Formula & Symmetry & Case & Method & Remark & Result \\
\hline
AlCuIrZr(110) & F-43m & thickness t = 8.9 Å & WC & doubtful: it includes the strain energy of another functional's geometry & surface energy σ 1.75 J m⁻² \\
FeCo3Ge & Cmcm & - & SevenNet-l3i5 (machine-learned potential) & - & lowest q = 0 optical phonon frequency ν$_{opt}$ (minus sign if imaginary) 62.15 cm-1 \\
In$_4$SSe$_3$ & R3m & tin at the indium position (site 1 of 4), substitution level 1/16 & r²SCAN+D3(BJ) & doubtful: the moment doesn't fit the electron count, so bands are partly filled on this k-mesh & total spin magnetic moment of the cell 0.696 μ_B; max. atomic spin moment m$_s$ 0.097 μ_B \\
PbSSnTe(010) & P2$_1$/m & thickness t = 4.3 Å & LAK & - & ionization energy 4.79 eV \\
Ca$_2$S$_4$Sn & Pbam & - & GAM & doubtful: it includes the strain energy of another functional's geometry & ΔH$_f$ -1.12 eV/atom \\
CsCl-type RhIn & Pm-3m & - & mTASK & - & electronic density of states near the Fermi level (within about 0.4 eV) 0.458 states/eV per atom \\
Cu$_4$InPd & F-43m & iron at the copper position, substitution level 1/16 & GGA-PBEsol & - & electronic density of states near the Fermi level (within about 0.4 eV) 0.469 states/eV per atom; spin polarization P close to the Fermi level -22.87 %; total spin magnetic moment of the cell 3.209 μ_B; max. atomic spin moment m$_s$ 2.748 μ_B \\
kotulskite (palladium monotelluride) & P6$_3$/mmc & neutral interstitial palladium, simulation box of 32 atoms & r²SCAN & - & electronic density of states near the Fermi level (within about 0.4 eV) 0.514 states/eV per atom \\
Pt$_5$Se$_6$Te$_4$ & P-1 & neutral antisite platinum on the tellurium sublattice (site 1 of 2), 30-atom supercell, elemental reference states & SevenNet-0 (machine-learned potential) & doubtful: it includes the strain energy of another functional's geometry & E$_{form}$ 1.59 eV \\
tetradymite-type Sb$_2$SeTe$_2$ & - & silicon at the antimony position, substitution level 1/14 & rVV10 & - & lattice constant a 4.266 Å; unit cell dimension c 30.35 Å; mean distance between the dopant and its 6 nearest neighbours 2.922 Å; relative change in volume per atom -1.341 % \\
C$_3$N$_4$Ti$_4$V$_3$ & R3m & tin at the titanium position (site 1 of 4), 8.33% Sn-doped & LDA & doubtful: the cells may differ in a second way, such as a distortion that only some of them made, so their differences needn't come from the stated change & electronic density of states near the Fermi level (within about 0.4 eV) 0.459 states/eV per atom \\
CaMg2Y3 & P4/mmm & - & r²SCAN & - & electronic density of states near the Fermi level (within about 0.4 eV) 1.077 states/eV per atom \\
HfInPd$_2$ & - & film, in (110) orientation,, ~10 Å thick, outermost In replaced by Sn & r²SCAN & - & E$_{vac}$ − E$_F$ 4.22 eV \\
BaO$_3$PtSr & C2/m & - & r²SCAN & - & lattice constant a 13.58 Å; b lattice parameter 4.006 Å; unit cell dimension c 7.555 Å \\
Ba$_2$MnO$_4$(100) & I4/mmm & thickness t = 9.8 Å & HSE03 & not the ground state & calculated VBM–CBM gap 0.00 eV \\
FeNiPt(001) & C2 & thickness t = 10.6 Å & HSE06 & doubtful: the run may have ended in a false, metastable or unconverged electronic or spin state & electronic density of states near the Fermi level (within about 0.2 eV) 0.309 states/eV per atom; spin polarization P close to the Fermi level -16.10 %; max. atomic spin moment m$_s$ 3.521 μ_B \\